Calculated properties

## C11b Cr$_{2}$Al
MS-B86bl results
mean density of states in a window of roughly ±0.2 eV centred on E$_{F}$: 0.763 states/eV per atom
mean magnitude of the group velocity on the Fermi surface: 3.088 10⁵ m/s

## antiperovskite Ti$_{3}$InN, (001) plane strained biaxially by -1%
DFT-r2SCAN results
volume per atom: 14.7 A^3/atom

## Cd6S2SeTe3 (P3m1)
mTASK results
calculated E$_{g}$ (direct): 1.564 eV

## Ga$_{6}$NP$_{4}$As (P3m1, #156)
GFN1-xTB (tight binding) results
bulk modulus K: 68 GPa

## ReWSe$_{4}$ (P-3m1, #164), under 6 GPa
rev-vdW-DF2 results
lattice parameter a: 3.221 Å
c-axis length: 24.72 Å
density: 10.25 g/cm³
average nearest-neighbour interatomic distance: 2.521 Å
min. Se–1NN distance: 2.510 Å
maximum distance from Se to its first-shell neighbors: 2.536 Å

## Co$_{5}$AlCu (I4mm, #107), constrained to the Co$_{5}$NiCu lattice
DFT-PBEsol results
mean density of states in a window of roughly ±0.2 eV centred on E$_{F}$: 1.072 states/eV per atom
spin polarization ratio near the Fermi energy: -56.68 %
highest spin moment of any atom: 1.607 μ_B

## Sr$_{2}$UMnO$_{6}$ (Fm-3m, #225)
DFT-r2SCAN results
remark: doubtful
lowest zone-centre optic mode frequency (negative when imaginary): -1716 1/cm

## CoRu3Cu4 (P4mm)
DFT (LDA) results
mean density of states in a window of roughly ±0.2 eV centred on E$_{F}$: 0.797 states/eV per atom

## BaPtCdGa$_{2}$ (I-4m2, #119)
DFT-PBEsol results
volume per atom: 22.3 A^3/atom

## C4H6O2Te2 (P-1)
r²SCAN0 results
calculated bandgap energy: 2.63 eV

## Y$_{2}$Co$_{5}$P$_{2}$ (P4/mmm, #123)
PBEsol+DMFT results
maximum long-time d-shell magnetic moment in the paramagnetic phase: 0.482 μ_B
max. instantaneous d moment: 1.468 μ_B
quasiparticle mass renormalisation: 1.598

## pyrite-type GeN$_{2}$ (Pa-3, #205)
DFT-r2SCAN results
optical transition energy (median): 8.701 eV